Computed values

Within ωB97X-D3(BJ), gaseous Pd(acac) (name: (acetylacetonato)palladium) is found to have a net Hirshfeld charge on the Pd atom of 0.46 e, a sum of Hirshfeld atomic charges over the acetylacetonate ligand of -0.46 e, a Hirshfeld atomic spin population of palladium of 0.81 and a Hirshfeld spin population on the acetylacetonato ligand of 0.19.
Within ωB97X-D3(BJ), gaseous PdBr⁻ (singlet, anion of: palladium monobromide) is found to have a net Hirshfeld charge on the Pd atom of -0.24 e and a net Hirshfeld charge on the Br atom of -0.76 e.
Within ωB97X-D3(BJ), gaseous Pd(CO)⁺ (doublet, cation of: carbonylpalladium) is found to have a net Hirshfeld charge on the Pd atom of 0.82 e, a total Hirshfeld charge of the carbon monoxide ligand of 0.18 e, a Hirshfeld atomic spin population of palladium of 0.91 and a Hirshfeld spin density on the CO ligand of 0.09.
Within ωB97X-D3(BJ), gaseous Pd(hfac)⁺ (singlet, cation of: (hexafluoroacetylacetonato)palladium) is found to have a net Hirshfeld charge on the Pd atom of 0.90 e and a Hirshfeld charge on the hexafluoroacetylacetonato ligand of 0.10 e.